In-Ga-Zn oxide (amorphous, 2:1:2 metal atomic ratio), O atom (bonded to 2 Ga and 1 Zn; 2.61 Å from the defect) at an O vacancy holding one H (charge +1; as H on metal; the missing O was bonded to 3 In and 1 Ga; nearest metals Ga at 1.9 Å, In at 2.2 Å, In at 2.4 Å, In at 2.5 Å and Ga at 3.4 Å) / r2SCAN (remark: such values missed their lab check; a learned potential made the glass) / ¹⁷O quadrupole coupling constant (C_Q) 4.18 MHz / electric-field-gradient (EFG) asymmetry η 0.41
amorphous In-Ga-Zn oxide (In:Ga:Zn = 1:3:2), O atom (bonded to 1 In and 2 Ga; 1.66 Å from the defect) at interstitial H (charge +1; as a hydroxyl; nearest metals Ga at 2.4 Å, Ga at 2.5 Å, Ga at 2.5 Å, Ga at 2.7 Å and In at 3.2 Å) / LAK on r2SCAN geometries (remark: such values missed their lab check; a learned potential made the glass; the sign means little, as η is near 1) / ¹⁷O quadrupole coupling constant (C_Q) 3.62 MHz
In-Zn-O in the amorphous phase (In:Zn at. ratio 1:1), O atom (bonded to 1 In and 3 Zn at 1.93 to 2.10 Å), defect-free, melt-quenched sample 1 / r2SCAN (remark: such values missed their lab check; a learned potential made the glass) / ¹⁷O quadrupole coupling constant (C_Q) 1.64 MHz / electric-field-gradient (EFG) asymmetry η 0.25
a-InGaZnO4 obtained at a quenching rate of 270 K ps⁻¹, O atom (bonded to 4 In at 2.18 to 2.27 Å), defect-free, melt-quenched sample 8 / r2SCAN (remark: such values missed their lab check; a learned potential made the glass) / ¹⁷O quadrupole coupling constant (C_Q) -1.99 MHz / electric-field-gradient (EFG) asymmetry η 0.34
In-Ga-O in the amorphous phase (In:Ga at. ratio 1:2), O atom (of a hydroxyl; neighbours Ga at 1.89 Å (which has 5 O), In at 2.22 Å (6 O); H at 0.995 Å; 0.99 Å from the defect) at interstitial H (charge +1; as a hydroxyl; nearest metals Ga at 2.4 Å, Ga at 2.5 Å, In at 2.6 Å, In at 2.9 Å and In at 3.1 Å) / HSE06 on r2SCAN geometries (remark: such values missed their lab check; a learned potential made the glass; the sign means little, as η is near 1) / ¹⁷O quadrupole coupling constant (C_Q) 4.86 MHz / electric-field-gradient (EFG) asymmetry η 0.85
In-Ga-Zn oxide (amorphous, 1:3:6 metal atomic ratio), O atom (bonded to 2 Ga and 1 Zn; 3.44 Å from the defect) at an O vacancy holding one H (charge -1; as H on metal; the missing O was bonded to 1 In and 2 Zn; nearest metals Zn at 1.8 Å, In at 2.1 Å, Zn at 2.8 Å, Zn at 2.8 Å and Zn at 3.0 Å) / r2SCAN (remark: such values missed their lab check; a learned potential made the glass; it may ionize in a larger cell; metals trap two of the electrons, and in HSE06 such forms are almost never as stable as charge +1) / ¹⁷O quadrupole coupling constant (C_Q) 5.06 MHz / electric-field-gradient (EFG) asymmetry η 0.76
amorphous In-Ga-Zn oxide (In:Ga:Zn = 5:1:3), O atom (bonded to 3 In; 3.22 Å from the defect) at interstitial H (charge -1; as a hydroxyl; nearest metals Ga at 2.4 Å, In at 2.4 Å, In at 2.7 Å, Ga at 2.9 Å and In at 2.9 Å) / r2SCAN (remark: such values missed their lab check; a learned potential made the glass; the structure isn't a minimum in HSE06; metals trap two of the electrons, and in HSE06 such forms are almost never as stable as charge +1; includes a lasting rearrangement of the glass) / ¹⁷O quadrupole coupling constant (C_Q) 5.83 MHz / electric-field-gradient (EFG) asymmetry η 0.22
amorphous form of Ga2O3, O atom (bonded to 3 Ga at 1.84 to 1.90 Å), defect-free, melt-quenched sample 3 / r2SCAN (remark: such values missed their lab check; a learned potential made the glass) / ¹⁷O quadrupole coupling constant (C_Q) 5.29 MHz / electric-field-gradient (EFG) asymmetry η 0.54